Calculated properties

With r2SCAN, we obtain for ZnBaSi2N4 in I-4 a theoretical bandgap of 1.11 eV.
Calculations on TaZrCo4Si4 in Cmmm with HSE06 yield a theoretical bandgap of 0.00 eV.
With r2SCAN+SOC, we obtain for Sn4SSe2Te in Cmmm a theoretical bandgap of 0.00 eV.
Calculations on Ca2Sn2SiP in P4mm with LDA yield a theoretical bandgap of 0.00 eV.